Calculated properties

Within r²SCAN, neutral H in an interstitial position in rooseveltite (bismuth arsenate) (24-atom cell, from the pure elements) is found to have a formation energy of 0.91 eV.

the AuCuSn2(11-20) surface (P-3m1) (8.5 Å film) was studied in LDA, where its density of states within about 0.2 eV of the Fermi level equals 0.439 states/eV per atom.